Formula, Space group, Functional, Result
monoclinic CrSbF10, P21/c, r²SCAN+U+rVV10, 44 component of the elastic stiffness tensor in Voigt notation 16.2 GPa; 55 component of the elastic stiffness tensor in Voigt notation 14.3 GPa; 66 component of the elastic stiffness tensor in Voigt notation 13.7 GPa; 15 component of the elastic stiffness tensor in Voigt notation 1.9 GPa; 25 component of the elastic stiffness tensor in Voigt notation -0.6 GPa; 35 component of the elastic stiffness tensor in Voigt notation 0.9 GPa
VCl3, P-1, r²SCAN+U+rVV10, compression modulus 21 GPa
Eu2VO4, C2/m, r²SCAN+U, ratio of absorption cross-section to particle volume for a small sphere suspended in water at wavelengths of 400 to 700 nm 2.0 μm²/μm³; ratio of absorption cross-section to particle volume for a small sphere suspended in water at wavelengths of 700 to 1350 nm 14 μm²/μm³
triclinic C32H28Cu2N4O12, P-1, r²SCAN+rVV10, volume magnetization μ0M 0.032 T
rhombohedral BaBe2SnCl8, R-3, r²SCAN+rVV10, Be quadrupolar coupling magnitude 0.102 MHz; highest zero-field quadrupole resonance frequency of the Be nuclei 0.051 MHz; EFG tensor eigenvalue Vzz for Sn -1.43 ×10²¹ V/m²; Sn-site field-gradient asymmetry parameter 0.00
orthorhombic C6H4CuN4O2, P212121, r²SCAN+rVV10, closest C–H contact distance 1.08 Å; minimum N–N interatomic distance 1.15 Å; closest C–O contact distance 1.26 Å; closest C–N contact distance 1.34 Å; minimum C–C interatomic distance 1.39 Å; closest Cu–O contact distance 1.95 Å
monoclinic Ag4SF2, P2/m, DFT (r2SCAN), wavelength of the dip in reflectivity 560 nm; minimum reflectance of the dip 20 %
tetragonal Rb2KRhF6, I4/m, DFT (r2SCAN), in-plane (ab) hole effective mass 28 mₑ; mh* (∥ c) 36 mₑ
orthorhombic Ti3VRh2, Cmmm, DFT (r2SCAN), compression modulus 181 GPa
Rb6IBr2Cl3, C2/m, r²SCAN+rVV10, mean atomic volume 38.9 Å^3/atom
tetragonal La2Pd2Sn, P4/mbm, DFT (r2SCAN), intensity reflection coefficient at 450 nm 44 %; intensity reflection coefficient at 550 nm 41 %; intensity reflection coefficient at 633 nm 48 %; intensity reflection coefficient at 650 nm 49 %
monoclinic Ra6S5, C2/m, r²SCAN+rVV10, average partial charge on radium by Bader partitioning 1.36 e; average partial charge on sulfur by Bader partitioning -1.52 e